We ran DFT-r2SCAN on anatase TiO2:Cl (I41/amd) with Cl_O on 1.56% of O sites, 9.1×10²⁰ cm⁻³ (periodic array of neutral dopants, at the undoped r2SCAN lattice, a competing form, site symmetry mm2) (remark: not checked against measurements) and found that its energy relative to the preferred form with site symmetry m is 0.12 eV, its mean Cl nearest-neighbour bond length is 2.338 Å, its shortest Cl nearest-neighbor distance is 2.266 Å, its maximum nearest-neighbor (NN) distance d_max of Cl is 2.481 Å and its displacement Δr of Cl relative to the host lattice site is 0.44 Å. We ran DFT-r2SCAN on InAlP2:C (P-4m2, 12.5% of In sites, [C] = 1.4×10²¹ cm⁻³) (ordered alloy, periodic array of neutral dopants, at the undoped r2SCAN lattice, a competing form, site symmetry -42m) (remark: not checked against measurements) and found that its energy relative to the preferred form with site symmetry m is 0.13 eV, its mean C nearest-neighbour bond length is 2.065 Å, its displacement Δr of C relative to the host lattice site is 0.00 Å and its total magnetization per dopant atom is 0.84 μ_B.